First-principles data

crystal	case	method	remark	result
(101) surface of α-cristobalite SiO2 with 4.9 chlorine atoms per square nanometer	etch step (*O)3SiCl + HF(g) + H2O(g) → (*O)3SiF + HCl(g) + H2O(g) (HF replacing Cl, with H2O as the proton's relay), lateral cell size: 1.63 nm²	HSE06-D3(BJ)//r²SCAN+rVV10 with a ωB97M-V cluster correction	not checked against measurements	E_coads (both molecules before reaction, negative when bound) -0.71 eV; reaction energy ΔEr (free reactants → free products) -0.48 eV; reaction energy before product desorption (relative to isolated reactants) -1.02 eV; energy required to desorb both gaseous products 0.53 eV
β-Si3N4(0001) with 6.0 × 10¹⁴ NH2/cm² and 6.0 × 10¹⁴ NH/cm²	etch step (*N)2(*NH)ZrF + HF(g) + H2O(g) → (*N)2ZrF2···*NH2 + H2O(g) (HF adding across the Zr-N back bond (to *NH), with H2O as the proton's relay; Zr in place of the reacting Si atom; the site also has a dative bond to *NH), lateral cell size: 1.50 nm²	rev-vdW-DF2//r²SCAN+rVV10	not checked against measurements	E_coads (both molecules before reaction, negative when bound) -1.19 eV; reaction energy ΔEr (free reactants → free products) -1.57 eV; reaction energy before product desorption (relative to isolated reactants) -1.84 eV; desorption energy E_des of the volatile product 0.27 eV
(111) surface of silicon with every outermost atom terminated by a single hydrogen atom	etch step (*Si)GeHF2 + HF(g) + H2O(g) → *SiH + GeHF3(g) + H2O(g) (HF breaking the last Ge-Si back bond, with H2O as the proton's relay), lateral cell size: 1.15 nm²	r²SCAN+rVV10	not checked against measurements	E_coads (both molecules before reaction, negative when bound) -0.99 eV; reaction energy ΔEr (free reactants → free products) -0.07 eV; reaction energy before product desorption (relative to isolated reactants) -0.50 eV; energy required to desorb both gaseous products 0.43 eV
Si0.5Ge0.5(100)-(2×1) with one H per dimer atom	etch step (*Ge)2(*SiH)GeH + H2O(g) + H2O(g) → (*Ge)2(*SiH)Ge(OH) + H2(g) + H2O(g) (H2O replacing H, with a second H2O as the proton's relay), in-plane supercell area: 1.22 nm2	HSE06-D3(BJ)//r²SCAN+rVV10	not checked against measurements; one random arrangement of the alloy	E_coads of both molecules before reaction (negative if bound) -0.58 eV; reaction energy ΔE = E(separated products) − E(separated reactants) 0.13 eV; ΔE from separated reactants to adsorbed products, prior to desorption -0.42 eV; E_des of both gaseous products 0.55 eV